DFT results

With HSE06+D3(BJ), we obtain for a Se substitutional on O (SeO) in AsFO (P2_1, no. 4) (12.5% Se-doped) a theoretical widest gap near the Fermi level of 4.260 eV and a theoretical gap between filled and empty levels of 4.260 eV.

With DFT (r2SCAN), we obtain for a Ge substitutional on Bi (GeBi) in BiC2Sc4 (R-3m, no. 166) (1/4 substitution) a substitution energy of 0.0 eV.